crystal & space group & case & theory & m$_{h}$* (harmonic average over directions) [m_0] & E$_{strained}$ − E$_{unstrained}$ [meV per atom] & uniaxial stress (tension positive) [GPa] \\
\hline
monoclinic BaO$_{2}$STi & Pm, no. 6 & -1.6% [010] uniaxial strain & LDA & 0.555 & 1.160 & -1.289 \\